Calculated properties

a-InGaZnO4 obtained at a quenching rate of 270 K ps⁻¹, Ga atom (bonded to 4 O; 3.90 Å from the defect) at an O vacancy (charge 0; the missing O was bonded to 2 In and 1 Ga; nearest metals In at 1.7 Å, In at 1.8 Å, Ga at 2.4 Å, Ga at 3.5 Å and In at 3.7 Å) | LAK on r2SCAN geometries (remark: such values missed their lab check; a learned potential made the glass; includes a lasting rearrangement of the glass) | ⁷¹Ga quadrupole coupling C_Q (eQV_zz/h): -13.9 MHz
amorphous In-Ga-Zn oxide (In:Ga:Zn = 2:1:2), Ga atom (bonded to 4 O; 3.63 Å from the defect) at an O vacancy (charge +2; the missing O was bonded to 3 In; nearest metals In at 2.2 Å, In at 2.9 Å, In at 3.0 Å, Zn at 3.1 Å and Ga at 3.6 Å) | HSE06 on r2SCAN geometries (remark: such values missed their lab check; a learned potential made the glass) | ⁷¹Ga quadrupole coupling C_Q (eQV_zz/h): 17.1 MHz
non-crystalline In–Ga–Zn oxide with [In]:[Ga]:[Zn] = 1:1:2, Ga atom (bonded to 4 O at 1.75 to 1.94 Å), defect-free, quenched sample 6 | HSE06 on r2SCAN geometries (remark: such values missed their lab check; a learned potential made the glass) | ⁷¹Ga quadrupole coupling C_Q (eQV_zz/h): -35.2 MHz
amorphous Ga-Zn-O with Ga:Zn = 2:1, Ga atom (bonded to 4 O; 3.78 Å from the defect) at an O vacancy (charge +2; the missing O was bonded to 3 Ga; nearest metals Ga at 2.0 Å, Ga at 2.2 Å, Ga at 2.4 Å, Zn at 3.1 Å and Ga at 3.1 Å) | r²SCAN (remark: such values missed their lab check; a learned potential made the glass) | ⁷¹Ga quadrupole coupling C_Q (eQV_zz/h): -19.6 MHz | quadrupolar asymmetry parameter ηQ: 0.82